Calculated properties

Calculations on Ta2RuIrO8 in No. 65 with GGA-PBE yield a DOS within ~0.4 eV of E_F of 0.422 states/eV per atom, a spin polarization around the Fermi energy of -29.70 % and a highest spin moment of any atom of 0.598 μB.

Calculations on Li2AgGe in No. 166 (under 6 GPa) with DFT-LDA yield a DOS within ~0.4 eV of E_F of 0.183 states/eV per atom.

Calculations on Fe2CoNi3B6 in No. 38 (-1.5% equibiaxial strain in (010)) with GGA-PBEsol yield a DOS within ~0.4 eV of E_F of 0.495 states/eV per atom, a spin polarization around the Fermi energy of -12.67 %, a highest spin moment of any atom of 0.989 μB, an E_strain of 4.491 meV per atom and a mean biaxial stress (tension positive) of -6.151 GPa.

Calculations on chromium nitride in No. 139 (under 5 GPa) with GGA-PBE (remark: doubtful) yield a DOS within ~0.4 eV of E_F of 0.551 states/eV per atom.